Computed values

Calculations on gaseous MoCpBr (name: bromo(cyclopentadienyl)molybdenum) with binary-encounter-Bethe (BEB) theory on Hartree-Fock orbitals with an ωB97M-V threshold (remark: not checked against measurements; Hartree-Fock's electronic state may differ from DFT's) yield a total electron impact ionisation cross-section at 8 eV of 0.156 Å², a total electron impact ionisation cross-section at 10 eV of 0.544 Å², a total electron impact ionisation cross-section at 12 eV of 1.93 Å², a total electron impact ionisation cross-section at 15 eV of 4.52 Å², a total electron impact ionisation cross-section at 20 eV of 8.81 Å² and a total electron impact ionisation cross-section at 30 eV of 14.6 Å². With binary-encounter-Bethe (BEB) theory on Hartree-Fock orbitals with an ωB97M-V threshold, we obtain for gaseous Te(NMe2) (name: (dimethylamido)tellurium) (remark: not checked against measurements; its ionization threshold is unsure) a total electron impact ionisation cross-section at 8 eV of 0.100 Å², a total electron impact ionisation cross-section at 10 eV of 1.03 Å², a total electron impact ionisation cross-section at 12 eV of 2.10 Å², a total electron impact ionisation cross-section at 15 eV of 3.66 Å², a total electron impact ionisation cross-section at 20 eV of 6.37 Å² and a total electron impact ionisation cross-section at 30 eV of 10.1 Å². With binary-encounter-Bethe (BEB) theory on Hartree-Fock orbitals with an ωB97M-V threshold, we obtain for gaseous Fe(OH)(Me-amd) (name: (N,N'-dimethylacetamidinato)(hydroxo)iron) (remark: not checked against measurements; Hartree-Fock's electronic state may differ from DFT's) a total electron impact ionisation cross-section at 8 eV of 0.127 Å², a total electron impact ionisation cross-section at 10 eV of 0.566 Å², a total electron impact ionisation cross-section at 12 eV of 1.06 Å², a total electron impact ionisation cross-section at 15 eV of 2.47 Å², a total electron impact ionisation cross-section at 20 eV of 5.93 Å² and a total electron impact ionisation cross-section at 30 eV of 11.5 Å². Calculations on gaseous Ru(CO)2(PMe3) (name: dicarbonyl(trimethylphosphine)ruthenium) with binary-encounter-Bethe (BEB) theory on Hartree-Fock orbitals with an ωB97M-V threshold (remark: not checked against measurements; Hartree-Fock's electronic state may differ from DFT's) yield a total electron impact ionisation cross-section at 8 eV of 0.446 Å², a total electron impact ionisation cross-section at 10 eV of 1.27 Å², a total electron impact ionisation cross-section at 12 eV of 2.49 Å², a total electron impact ionisation cross-section at 15 eV of 4.45 Å², a total electron impact ionisation cross-section at 20 eV of 8.94 Å² and a total electron impact ionisation cross-section at 30 eV of 16.1 Å². With binary-encounter-Bethe (BEB) theory on Hartree-Fock orbitals with an ωB97M-V threshold, we obtain for gaseous Sb(SiMe3)2 (name: bis(trimethylsilyl)antimony) (remark: not checked against measurements) a total electron impact ionisation cross-section at 8 eV of 0.265 Å², a total electron impact ionisation cross-section at 10 eV of 1.53 Å², a total electron impact ionisation cross-section at 12 eV of 3.05 Å², a total electron impact ionisation cross-section at 15 eV of 6.05 Å², a total electron impact ionisation cross-section at 20 eV of 13.0 Å² and a total electron impact ionisation cross-section at 30 eV of 22.1 Å². Calculations on gaseous W(C2H4)(CO)5 (name: pentacarbonyl(ethylene)tungsten) with binary-encounter-Bethe (BEB) theory on Hartree-Fock orbitals with an ωB97M-V threshold (remark: not checked against measurements; its ionization threshold is unsure; Hartree-Fock's electronic state may differ from DFT's) yield a total electron impact ionisation cross-section at 8 eV of 0.0564 Å², a total electron impact ionisation cross-section at 10 eV of 0.981 Å², a total electron impact ionisation cross-section at 12 eV of 2.07 Å², a total electron impact ionisation cross-section at 15 eV of 3.67 Å², a total electron impact ionisation cross-section at 20 eV of 7.06 Å² and a total electron impact ionisation cross-section at 30 eV of 14.1 Å². Calculations on gaseous SiMe2I (name: iododimethylsilicon) with binary-encounter-Bethe (BEB) theory on Hartree-Fock orbitals with an ωB97M-V threshold (remark: not checked against measurements) yield a total electron impact ionisation cross-section at 8 eV of 0.0912 Å², a total electron impact ionisation cross-section at 10 eV of 0.486 Å², a total electron impact ionisation cross-section at 12 eV of 1.57 Å², a total electron impact ionisation cross-section at 15 eV of 3.57 Å², a total electron impact ionisation cross-section at 20 eV of 7.05 Å² and a total electron impact ionisation cross-section at 30 eV of 11.4 Å². Calculations on gaseous GaH(AsH3) (name: (arsine)hydridogallium) with binary-encounter-Bethe (BEB) theory on Hartree-Fock orbitals with an ωB97M-V threshold (remark: not checked against measurements) yield a total electron impact ionisation cross-section at 8 eV of 0.0460 Å², a total electron impact ionisation cross-section at 10 eV of 0.733 Å², a total electron impact ionisation cross-section at 12 eV of 1.61 Å², a total electron impact ionisation cross-section at 15 eV of 2.96 Å², a total electron impact ionisation cross-section at 20 eV of 5.34 Å² and a total electron impact ionisation cross-section at 30 eV of 7.95 Å². With binary-encounter-Bethe (BEB) theory on Hartree-Fock orbitals with an ωB97M-V threshold, we obtain for gaseous ZrCp(NH2)2 (name: diamido(cyclopentadienyl)zirconium) (remark: not checked against measurements; Hartree-Fock's electronic state may differ from DFT's) a total electron impact ionisation cross-section at 8 eV of 0.618 Å², a total electron impact ionisation cross-section at 10 eV of 1.34 Å², a total electron impact ionisation cross-section at 12 eV of 2.81 Å², a total electron impact ionisation cross-section at 15 eV of 4.98 Å², a total electron impact ionisation cross-section at 20 eV of 9.24 Å² and a total electron impact ionisation cross-section at 30 eV of 15.3 Å². With binary-encounter-Bethe (BEB) theory on Hartree-Fock orbitals with an ωB97M-V threshold, we obtain for gaseous ZnMe(NHtBu) (name: (tert-butylamido)(methyl)zinc) (remark: not checked against measurements) a total electron impact ionisation cross-section at 8 eV of 0.0238 Å², a total electron impact ionisation cross-section at 10 eV of 0.400 Å², a total electron impact ionisation cross-section at 12 eV of 0.910 Å², a total electron impact ionisation cross-section at 15 eV of 2.45 Å², a total electron impact ionisation cross-section at 20 eV of 6.45 Å² and a total electron impact ionisation cross-section at 30 eV of 12.4 Å². Calculations on gaseous Mo(NtBu)H (name: (tert-butylimido)hydridomolybdenum) with binary-encounter-Bethe (BEB) theory on Hartree-Fock orbitals with an ωB97M-V threshold (remark: not checked against measurements; Hartree-Fock's electronic state may differ from DFT's) yield a total electron impact ionisation cross-section at 8 eV of 0.0742 Å², a total electron impact ionisation cross-section at 10 eV of 0.448 Å², a total electron impact ionisation cross-section at 12 eV of 1.18 Å², a total electron impact ionisation cross-section at 15 eV of 2.98 Å², a total electron impact ionisation cross-section at 20 eV of 6.89 Å² and a total electron impact ionisation cross-section at 30 eV of 12.4 Å². With binary-encounter-Bethe (BEB) theory on Hartree-Fock orbitals with an ωB97M-V threshold, we obtain for gaseous TiEt (name: ethyltitanium) (remark: not checked against measurements; Hartree-Fock's electronic state may differ from DFT's) a total electron impact ionisation cross-section at 8 eV of 0.654 Å², a total electron impact ionisation cross-section at 10 eV of 1.42 Å², a total electron impact ionisation cross-section at 12 eV of 2.29 Å², a total electron impact ionisation cross-section at 15 eV of 3.70 Å², a total electron impact ionisation cross-section at 20 eV of 6.04 Å² and a total electron impact ionisation cross-section at 30 eV of 8.82 Å². With binary-encounter-Bethe (BEB) theory on Hartree-Fock orbitals with an ωB97M-V threshold, we obtain for gaseous BH(OMe) (name: hydrido(methoxo)boron) (remark: not checked against measurements) a total electron impact ionisation cross-section at 8 eV of 0.0193 Å², a total electron impact ionisation cross-section at 10 eV of 0.282 Å², a total electron impact ionisation cross-section at 12 eV of 0.521 Å², a total electron impact ionisation cross-section at 15 eV of 0.939 Å², a total electron impact ionisation cross-section at 20 eV of 2.12 Å² and a total electron impact ionisation cross-section at 30 eV of 4.19 Å². With binary-encounter-Bethe (BEB) theory on Hartree-Fock orbitals with an ωB97M-V threshold, we obtain for gaseous Al(SiH3)2 (name: bis(silyl)aluminium) (remark: not checked against measurements) a total electron impact ionisation cross-section at 8 eV of 0.264 Å², a total electron impact ionisation cross-section at 10 eV of 0.927 Å², a total electron impact ionisation cross-section at 12 eV of 1.84 Å², a total electron impact ionisation cross-section at 15 eV of 3.90 Å², a total electron impact ionisation cross-section at 20 eV of 7.28 Å² and a total electron impact ionisation cross-section at 30 eV of 11.3 Å². With binary-encounter-Bethe (BEB) theory on Hartree-Fock orbitals with an ωB97M-V threshold, we obtain for gaseous ZrH2 (name: zirconium dihydride) (remark: not checked against measurements; Hartree-Fock's electronic state may differ from DFT's) a total electron impact ionisation cross-section at 8 eV of 0.233 Å², a total electron impact ionisation cross-section at 10 eV of 0.755 Å², a total electron impact ionisation cross-section at 12 eV of 1.63 Å², a total electron impact ionisation cross-section at 15 eV of 3.09 Å², a total electron impact ionisation cross-section at 20 eV of 4.78 Å² and a total electron impact ionisation cross-section at 30 eV of 6.35 Å². Calculations on gaseous Mo(C4H6)(CO)2 (name: (butadiene)dicarbonylmolybdenum) with binary-encounter-Bethe (BEB) theory on Hartree-Fock orbitals with an ωB97M-V threshold (remark: not checked against measurements; Hartree-Fock's electronic state may differ from DFT's) yield a total electron impact ionisation cross-section at 8 eV of 0.181 Å², a total electron impact ionisation cross-section at 10 eV of 1.13 Å², a total electron impact ionisation cross-section at 12 eV of 2.34 Å², a total electron impact ionisation cross-section at 15 eV of 4.21 Å², a total electron impact ionisation cross-section at 20 eV of 7.96 Å² and a total electron impact ionisation cross-section at 30 eV of 14.0 Å².